Calculated properties

When the ligand transfer Cl* + Hhfac → hfac* + HCl, which hands hfac to a top Ga atom (originally bonded to 3 N and 2 Cl) on GaN(0001) with 75 % Cl coverage relative to top-layer Ga (A = 1.05 nm² per surface cell) is calculated with HSE06-D3(BJ)//r²SCAN+rVV10 (remark: not checked against measurements; other bonds change too; the polar slab has an unscreened field), the reaction energy (from the separated reactants to the separated products) is 0.62 eV and the reaction energy (from the separated reactants to the adsorbed products, before desorption) is 0.60 eV.

When the aqueous conversion of [La(C3H2O4)2(H2O)7]⁻ (tricapped trigonal prismatic, singlet, ligand bound by 2 carboxyl O) to [La(C3H2O4)2(H2O)4]⁻ (dodecahedral, singlet, ligand bound by 4 carboxyl O) (balanced by liquid water; ligand, in any protonation state: malonate) is calculated with PBE0-D3(BJ)/SMD//B3LYP-D4 with no outer waters (remark: not checked against measurements), the standard Gibbs energy change at 25 °C is -12.3 kJ/mol.

When the aqueous-phase hydrolysis of the Si-N linkage by H3O⁺ in the SiF3-N(CH3)SiH3 cluster representing SiCN (explicit solvation by 3 further H2O, 1 mol dm⁻³ etchant, by an associative mechanism) is calculated with PBE0-D3(BJ)/SMD//B3LYP-D4 (remark: this method missed its lab check; in ωB97M-V/SMD it lies below a neighboring minimum, so is no barrier from that side), the Gibbs energy of the third transition state relative to the separated reactants (H transfer, 25 °C) is 14.1 kJ/mol.

We ran r²SCAN ΔSCF on r²SCAN+rVV10 geometries on an O atom (in C4H10AlO3; bonded to H and O; donating an H bond to O) of the adsorbed product of the step O-AlEt2* + O3 → O-AlEt(CH2CH2-OOOH)* (earlier: AlEt3 monomer binds at O-H and loses Et as C2H6) on α-cristobalite SiO2(101) with 4.9 Q³ silanols/nm² (adsorption density 0.61 nm⁻²) (remark: not checked against measurements; the product may have lower forms) and found that its initial-state part of the O 1s shift (relative to O bonded to O in gaseous O3) is -1.33 eV.

We ran DLPNO-CCSD(T)/CBS//B3LYP-D4 plus ωB97M-V/SMD solvation on the aqueous cleavage of the Hf-N bond of HfF3-NH2 (a cluster model of the oxidised surface of a nitride of Hf) by HF2⁻ (3 further explicit waters, etchant at 1 mol/L, a path on which the metal first binds the new group) (remark: this method missed its lab check; includes the metal's uptake of water; the metal may hold too few waters) and found that its Gibbs energy of the product complex relative to the separated reactants (25 °C) is -232.9 kJ/mol.

When a free-standing (100) film of 6 cation layers cut from cubic (fluorite, Fm-3m) CeO2 (at +2% biaxial strain, bare) is calculated with one-shot HSE06 on r²SCAN+rVV10 orbitals and geometries (remark: not checked against measurements; the k-mesh can miss a band edge), the ionisation energy (mean of both faces) is 7.66 eV.

When the Ge–Si oxidation reaction between ClO⁻ and the GeH(SiH3)2–SiH3 molecular cluster model of SiGe in aqueous solution (with 3 extra water molecules treated explicitly, 1 mol L⁻¹ etchant, oxidation via a multistep mechanism) is calculated with LC-ωPBE-D3(BJ)/SMD//B3LYP-D4 (remark: this method missed its lab check), the Gibbs energy of the reactant complex relative to the separated reactants (25 °C) is 41.4 kJ/mol, the Gibbs energy of the first transition state relative to the separated reactants (Si-O forms, 25 °C) is 47.0 kJ/mol, the Gibbs energy of the intermediate relative to the separated reactants (with the bond whole, 25 °C) is 48.3 kJ/mol, the Gibbs energy of the second transition state relative to the separated reactants (Ge-O forms, Ge-Si breaks and O-Cl breaks, 25 °C) is 70.9 kJ/mol and the Gibbs energy of the product complex relative to the separated reactants (25 °C) is -362.7 kJ/mol.

We ran r²SCAN ΔSCF on r²SCAN+rVV10 geometries on a surface Ga atom (bonded to 3 O, and to F of the adsorbate; 0.1 Å below the adsorbate-free surface's top heavy atom) beside reacted hexafluorobutadiene (split into F (on Ga) and C4F5 (on Ga and O)) on bare (010) face of beta-Ga2O3 (adsorption density 0.73 nm⁻²) (remark: its lab check passed, but had no case like this; the surface is metastable, as it has a lower form; other products may be lower) and found that its core-level Ga 2p3/2 binding-energy shift (relative to the substrate's own line) is 0.06 eV, its initial-state part of the Ga 2p3/2 shift (relative to the substrate's own line) is -0.21 eV and its final-state (screening) part of the Ga 2p3/2 shift (relative to the substrate's own line) is 0.27 eV.

We ran HSE06 on r²SCAN geometries on InAlP2 (P-4m2) with Sn on 12.5% of the In sites (1.4×10²¹ cm⁻³) (ordered alloy, periodic array of neutral dopants, at the undoped r2SCAN lattice, no spin-orbit coupling) (remark: not checked against measurements) and found that its Fermi level above the conduction band edge (undoped host with as many electrons in rigid bands) is 0.415 eV and its density of states at the Fermi level (undoped host with as many electrons in rigid bands) is 6.9e+21 per eV per cm³.

We ran ωB97X-D3(BJ) on gaseous NbF4(OtBu) (name: (tert-butoxo)tetrafluoroniobium) and found that its Hirshfeld charge on the Nb atom is 1.07 e, its least positive Hirshfeld charge on one F atom is -0.28 e, its most positive Hirshfeld charge on one F atom is -0.26 e and its Hirshfeld charge on the tert-butoxo ligand is 0.00 e.

We ran DFT-PBEsol on a Be dopant on a Ti site (BeTi) in rock-salt titanium nitride [Fm-3m] (remark: not checked against measurements) and found that its relaxation volume is -3.1 Å³, its slope of the formation energy with tensile biaxial strain in the (001) plane is 93 meV/% and its slope of the formation energy with tensile strain under uniaxial stress along [100] is 39 meV/%.

We ran ωB97M-V//ωB97X-D3(BJ) on the reactant complex of the gas-phase abstraction Co(tmeda)Cl2 + CH3 → Co(CH3N(CH2)CH2CH2N(CH3)CH3)Cl2 + CH4 (triplet; tmeda: tetramethylethylenediamine) (remark: not checked against measurements; spin-contaminated) and found that its enthalpy at 298 K relative to the separated reactants is -42.2 kJ/mol.

We ran DFT-r2SCAN on Sb diffusion by exchange with a vacancy in rhodium (Rh) [Fm-3m] (Rh-site substitutional–vacancy pair, vacancy also on the Rh site) and found that its Bader charge of Sb (at the transition state) is 0.68 e, its magnetic moment of Sb (at the transition state) is 0 μB, its relaxation volume (at the transition state) is 3.4 Å³ and its shortest Sb-Rh distance (at the transition state) is 2.65 Å.

We ran DFT-HSE06 on a Pt dopant on an Al site (PtAl) in corundum (alumina) (charge -1, spin 1, about C3 symmetry, nucleus: Al with 6 O at 1.84 to 2.01 Å, 2.81 Å from the atom with the most spin, mean of 3 alike) (remark: the isotropic part lacks core polarization) and found that its principal ²⁷Al hyperfine value (smallest in size) is -1.76 MHz, its principal ²⁷Al hyperfine value (middle in size) is -3.61 MHz and its principal ²⁷Al hyperfine value (largest in size) is -3.78 MHz.

When an In atom (bonded to 6 O; 2.92 Å from the defect) at an O vacancy holding two H (charge 0; as two H on metals; the missing O was bonded to 4 In; nearest metals In at 2.0 Å, In at 2.2 Å, In at 2.3 Å, In at 2.4 Å and In at 3.3 Å) in amorphous In2O3 is calculated with DFT-r2SCAN (remark: such values missed their lab check, which had only other elements; a learned potential made the glass), the quadrupole coupling C_Q of ¹¹⁵In is 200 MHz and the field-gradient asymmetry η is 0.24.

When amorphous Ir65Ta35 (melt-quenched) is calculated with DFT-PBEsol (remark: a learned potential made the glass), the shortest distance from Ta to the nearest Ta is 2.71 Å, the shortest distance from Ta to the nearest Ir is 2.44 Å and the shortest distance from Ir to the nearest Ir is 2.44 Å.

We ran DFT-HSE06 on N on O's site next to Ta on Hf's site in HfZrO4 [Pc] (an ordered alloy, in its lowest form at each charge) (remark: not checked against measurements) and found that its change in formation energy at a hydrostatic volume change of -1.5% (charge -2, Fermi level at the valence band top) is 100 meV, its change in formation energy at a hydrostatic volume change of +1.5% (charge -2, Fermi level at the valence band top) is -93 meV, its change in formation energy at -2% biaxial strain in the (001) plane (charge -2, Fermi level at the valence band top) is 17 meV, its change in formation energy at +2% biaxial strain in the (001) plane (charge -2, Fermi level at the valence band top) is -131 meV, its change in formation energy at -1% strain under uniaxial stress along [100] (charge -2, Fermi level at the valence band top) is -24 meV and its change in formation energy at +1% strain under uniaxial stress along [100] (charge -2, Fermi level at the valence band top) is 18 meV.

We ran LAK with a full core hole on r²SCAN geometries on the O atom (of those within 4 Å) whose 1s level changes most at an O vacancy (charge +2) in reduced-density amorphous InGaZnO4 (ρ = 5.24 g cm⁻³) (remark: such values missed their lab check; a learned potential made the glass; some sites aren't minima in HSE06; most sites include a lasting rearrangement of the glass) and found that its shift of the centroid of the O K-edge absorption (relative to the same atom without the defect, mean over 35 sites) is -0.15 eV, its shift of the centroid of the O K-edge absorption (relative to the same atom without the defect, lowest of 35 sites) is -0.57 eV, its shift of the centroid of the O K-edge absorption (relative to the same atom without the defect, highest of 35 sites) is 0.41 eV, its scatter (1σ) of the shift of the centroid of the O K-edge absorption (over 35 sites) is 0.25 eV, its shift of the centroid of the O K-edge absorption (relative to the same atom without the defect, mean over the 3 sites where it's bonded to 1 Ga and 2 Zn) is -0.15 eV and its shift of the centroid of the O K-edge absorption (relative to the same atom without the defect, mean over the 3 sites where it's bonded to 2 In and 1 Ga) is -0.17 eV.

We ran r²SCAN+rVV10 on the band of the symmetric Co-O stretch of O bonded to three Co (one mode per cell) at the reacting site after the step MoO2Cl2 → MoOCl2* + O* on bare Co(0001) surface (A_cell = 0.8 nm²) (remark: such values missed their lab check in r2SCAN+rVV10; the product may have lower forms) and found that its harmonic wavenumber is 572 cm-1.

When an N atom (bonded to H, C and N; donating an H bond to O) of intact adsorbed 1,2,4-triazole on hydroxylated anatase TiO2(001), with 4.7 terminal OH per nm² (coverage 0.78 per nm²) is calculated with PBEsol ΔSCF on r²SCAN+rVV10 geometries (remark: not checked against measurements; the real surface's full reconstruction is left out), the core-level N 1s binding-energy shift (relative to N bonded to H, C and N in gaseous triazole) is -0.86 eV.

When free-standing monolayer 1H-MoS2 with one Nb_Mo substitutional defect and one adsorbed Re atom is calculated with HSE06+rVV10 on r²SCAN+rVV10 geometries (remark: the same calculation in r2SCAN+rVV10 missed its lab check; a lower state that displaces an atom of the sheet isn't counted), the binding energy (at its deepest site, against the free atom, positive if bound) is 3.50 eV and the energy relative to an adatom on the pristine sheet (at its deepest site) is -2.18 eV.

When the reaction CoH(PF3)4* → Co(PF3)4* + H* on Si-terminated CoSi2(111) precovered with 6.1 Si per nm² (1.49 nm² cell) is calculated with optB88-vdW//rev-vdW-DF2 (remark: the same calculation in rev-vdW-DF2 missed its lab check on clean surfaces' barriers; the barrier may be too low, as DFT didn't follow the whole path), the activation barrier from the adsorbed reactant is 0.39 eV and the energy of the transition state relative to the gas-phase reactant is -0.52 eV.

When the reaction Ag* + Cl* + CO(g) → Ag vacancy + AgCl(CO)(g) at a top Ag atom (originally bonded to 4 Cl) on (100) surface of AgCl (A = 1.81 nm² per surface cell) is calculated with HSE06-D3(BJ)//r²SCAN+rVV10 (remark: not checked against measurements; the whole slab distorted, so it may not be the real surface), the overall reaction energy per atom removed is 1.69 eV.

We ran r²SCAN+rVV10 on a surface Ti atom (bonded to 8 Si, and to Cl of the adsorbate; 0.1 Å above the adsorbate-free surface's top heavy atom; one of 3 alike) beside reacted GaCl3 (split into Ga (on Si) and 3 × Cl (on Ti)) on bare C54-TiSi2(001) (coverage 0.64 per nm²) (remark: the thin slab distorts; the surface is metastable, as it has a lower form; other products may be lower) and found that its shortest bond length Ti-Si is 2.61 Å, its longest bond length Ti-Si is 2.96 Å and its bond length Ti-Cl (to the adsorbate) is 2.32 Å.

When the recoil ejection of HfF3 from the surface of fluorinated monoclinic HfO2(001), with 7.6 bridging F per nm², then modified (added HF: 0.9 per nm²) (outward-normal kick to the whole HfF3 group incl. shared ligands, 4 Hf-O and 2 F-Hf bonds to the surface, Hf 1.74 Å below the highest atom, 1.06 nm² cell, 0 K, one trajectory, 11.89 eV recoil) is calculated with r²SCAN molecular dynamics (remark: may be off, as the trajectory didn't conserve energy well), the angle of its flight from the normal (as the HfF3(OH) comes clear) is 48 degrees, the kinetic energy of its lateral motion (as the HfF3(OH) comes clear) is 0.27 eV, the kinetic energy of its rotation and vibration (as the HfF3(OH) comes clear) is 1.55 eV, the kinetic energy of the slab (as the HfF3(OH) comes clear) is 3.47 eV and the largest displacement in the slab (as the HfF3(OH) comes clear) is 0.84 Å.

When the MoCl5···PH3 precursor complex on the gas-phase protolysis pathway to Mo(PH2)Cl4 + HCl (spin-1/2 state) is calculated with PBE0-D3(BJ)//ωB97X-D3(BJ) (remark: not checked against measurements), the enthalpy at 298 K relative to the separated reactants is -70.1 kJ/mol.

When the reaction Ru(C6H6)(chd)(g) + 6 Al(C2H5)3(g) → RuAl6(s) + 2 C6H6(g) + 9 C2H4(g) + 9 C2H6(g) + H2(g) (chd: 1,3-cyclohexadiene) is calculated with CCSD(T) with measured sublimation enthalpies and rev-vdW-DF2's formation energy of the solid, the reaction enthalpy at 298 K is -2.26 eV.

When Sb on Mg's site in MgZnSe2 [P-4m2] (an ordered alloy, in the growth that favours it most, with chemical potentials relative to the elements of 0 eV for Sb and -2.46 eV for Mg) is calculated with r²SCAN+rVV10 with HSE06 band edges (remark: an unsure finite-size correction; not checked against measurements), the formation energy with Fermi level at valence band top (charge +3) is -0.78 eV.

We ran DFT-PBEsol on the band of the symmetric N-H stretch of NH2 bonded to Si (one mode per cell) at the reacting site after the step N-H* + Hf(NEtMe)4 → N-Hf(NEtMe)3* + HNEtMe on β-Si3N4(0001) with 6.0 NH2 and 6.0 NH per nm² (1.5 nm² cell) (remark: not checked against measurements; the product may have lower forms) and found that its infrared intensity (per cell, field normal to the surface) is 1.4 km/mol.

We ran rev-vdW-DF2 on CO on MnP-type RhSi(011) (axes b < a < c), Si termination, precovered with 15.2 Si per nm² (lateral cell area: 1.58 nm²) (remark: the surface itself rearranges) and found that its shortest bond from adsorbate C to surface Si is 1.90 Å, its shortest bond from adsorbate O to surface Si is 1.71 Å and its C-O bond length within the adsorbate is 1.42 Å.

We ran r²SCAN+rVV10 on a bilayer of GaSe-type GaInTe2 (Te-Ga-In-Te from the bottom) in AbbA BccB stacking (stacking listed bottom to top, anions in uppercase) (remark: not checked against measurements) and found that its valence band maximum relative to the vacuum above (at 0.12 of the way from Γ to K) is -5.352 eV, its share of the valence band maximum on layer 1 from the bottom is 41 %, its share of the valence band maximum on layer 2 from the bottom is 59 %, its conduction band minimum relative to the vacuum above (at M) is -4.138 eV, its share of the conduction band minimum on layer 1 from the bottom is 96 % and its share of the conduction band minimum on layer 2 from the bottom is 4 %.

When C on Hf's site near the interface of monoclinic HfO2(001) on amorphous SiO2 (0.4 Å into the monoclinic HfO2 from interface 2, at a site bonded to 7 O) is calculated with DFT-r2SCAN (remark: one site in one model; a metastable level in HSE06; includes a wider rearrangement of the stack; the same calculation in HSE06 missed its lab check), the transition level above valence band of monoclinic HfO2 (+1/0) is 0.42 eV.